Computed values

Ag incorporated on the Li sublattice in cubic LiRuGa2 (Fm-3m) (1 out of 8) was studied in DFT (PBE), where its cell parameter a equals 6.092 Å, its mean dopant-site bond length (CN = 8) equals 2.730 Å and its ΔV_atom/V_atom equals 1.076 %. Within DFT (PBE), neutral H in an interstitial position in beta-digallium triselenide (Cc) (Se-rich case, periodic cell with 30 atoms) is found to have an E_form of 1.2 eV. trigonal HfZr2S6 (P-3m1) was studied in r2SCAN meta-GGA, where its volume equals 19 Å^3/atom. Within DFT (PBE), the (10-10) trigonal B6N3AsP2 surface (P31m) (t_film = 13.0 Å) is found to have an ionization potential of 4.1 eV.